First-principles data

a single interstitial Co atom in a-La2O3 (charge 0, mean over cells' lowest sites) was studied in r2SCAN meta-GGA (remark: not checked against measurements; a learned potential made the glass; charge or spin leaves the guest in some cells; the glass settled further in some cells), where its solution energy (against bulk Co) equals 1.40 eV and its solution energy (against a free Co atom) equals -3.22 eV.

Within r2SCAN meta-GGA, a struck N lattice atom in BN (hexagonal BN structure, bonded to 3 B, 192-atom cell at 0 K, at r2SCAN+rVV10's lattice, kicked along [1 -0.27 -0.73 -0.74], 64° from pointing at a bonded neighbour, on a line that passes 0.7 Å from the B atom 4.0 Å ahead, one trajectory after a recoil of 29.7 eV) (remark: not checked against measurements) is found to have an energy stored in the relaxed damage of 9.35 eV.